Calculated properties

Q: What does HSE03 give for a ruthenium dioxide(001) slab in C2/m (10.8 Å thick film)?
A: The work function Φ is 5.83 eV.
Experimentally, RuO2 (P42/mnm) has a work function of 5 eV.

Q: What does PBEsol give for the (11-20) surface of ScAgSn in P-6m2 (11.7 Å film)?
A: The fraction of incident light absorbed by the unsupported film at 589 nm is 19.77 % and the fraction of incident light absorbed by the unsupported film at 193 nm is 12.84 %.

Q: What does LDA (VWN) give for NiCuAl2 in P4/mmm?
A: The theoretical E_gap is 0.00 eV.

Q: What does optB86b-vdW give for Mo substituting for Ti in SrTiIr in P4/nmm (1 in 8)?
A: The density of states within about 0.4 eV of the Fermi energy is 0.915 states/eV per atom.

Task: estimate the r2SCAN result for a Ru2PtNiAl4(110) slab in P4/mmm (6.4 Å thick film).
Answer: density of states within about 0.2 eV of the Fermi energy 0.407 states/eV per atom

Q: What does PBEsol+DMFT give for neutral Mn(Ir) in VMnIrNi in Pmmm (calculated in a cell of 32 atoms)?
A: The largest paramagnetic-state d-shell local moment at long times is 2.545 μ_B and the max. instantaneous d moment is 3.035 μ_B.

Task: estimate the PBEsol result for a ScV4Ru5(110) slab in P4/mmm (8.5 Å thick film).
Answer: surface energy per unit area 2.46 J/m2

Task: estimate the r2SCAN result for a neutral S-on-Pd antisite (site 1 of 2) in SrPd2S4 in P21/m (28-atom cell, from the pure elements).
Answer: energy of formation 2.20 eV

Task: estimate the r²SCAN+D3(BJ) result for As(S) (next to 1 Mo and 2 W) in SnW2MoS8 in Pmm2 (1-in-16 replacement).
Answer: cell length a 3.276 Å, unit-cell parameter b 12.05 Å, c 5.847 Å, average distance from the dopant site to its 3 nearest neighbors 2.553 Å and change in average atomic volume -0.138 %

Q: What does HSEsol give for a CV2(110) slab in Pbcn (10.6 Å thick film)?
A: The density of states within about 0.2 eV of the Fermi energy is 0.364 states/eV per atom.

Q: What does MACE-MPA-0 (machine-learned potential) give for neutral V(Zr) in B1 zirconium nitride (supercell size: 32 atoms, chemical potential limit: N-rich)?
A: The energy of formation is -0.59 eV.

Task: estimate the r²SCAN+SOC result for the (001) surface of Nb2W in I4/mmm (9.7 Å film).
Answer: density of states within about 0.2 eV of the Fermi energy 1.198 states/eV per atom

Q: What does OFR2 give for neutral V(As) (8-fold site) in Ti2SiAs3 in P-4m2 (calculated in a cell of 48 atoms)?
A: The density of states within about 0.4 eV of the Fermi energy is 0.363 states/eV per atom.

Task: estimate the OFR2 result for neutral V(Sr) in SrMgPt2Si2 in P-3m1 (calculated in a cell of 54 atoms).
Answer: density of states within about 0.4 eV of the Fermi energy 0.401 states/eV per atom

Q: What does HSE06 give for CaAlGeO4F in C2/c?
A: The Debye temperature from elastic wave velocities is 602.3 K.

Task: estimate the PBEsol result for an ordered Ba0.5Sr0.5Au2(11-20) slab in P6/mmm (4.8 Å thick film).
Answer: surface energy per unit area 0.85 J/m2

Q: What does r²SCAN+rVV10 give for neutral V(C) (site 1 of 5) in ZrTi3CrC5 in R3m (calculated in a cell of 40 atoms) (remark: doubtful: the cells may differ in a second way, such as a distortion that only some of them made, so their differences needn't come from the stated change)?
A: The density of states within about 0.4 eV of the Fermi energy is 0.324 states/eV per atom.

Q: What does PET-OMat-S (machine-learned potential) give for Ru2Co3Ni5Ag6 in P1?
A: The cell volume per atom is 13.8 Å³ per atom.

Task: estimate the BEEF-vdW result for Pd7Cu2 in P-31m.
Answer: density of states within about 0.4 eV of the Fermi energy 1.283 states/eV per atom

Q: What does HISS give for a Ti2Pd2In(100) slab in P4/mbm (3.7 Å thick film)?
A: The work function Φ is 4.01 eV.

Q: What does PET-OMAD-S (machine-learned potential) give for ZrTaSi in P-62m?
A: The cell volume per atom is 17.6 Å³ per atom.

Q: What does HSE06 give for Ru(In) in indium disilicate in C2/m (1-in-6 replacement)?
A: The cell length a is 6.582 Å, the unit-cell parameter b is 8.614 Å, the c is 4.682 Å, the average distance from the dopant site to its 6 nearest neighbors is 2.069 Å and the change in average atomic volume is -1.625 %.

Q: What does HSE06 give for Ta6V2Pd in Immm?
A: The theoretical E_gap is 0.00 eV.

Q: What does r2SCAN give for Y(La) in LaIrAl6 in P4/mmm (1-in-4 replacement)?
A: The cell length a is 4.262 Å, the c is 8.463 Å, the average distance from the dopant site to its 16 nearest neighbors is 3.397 Å and the change in average atomic volume is -0.877 %.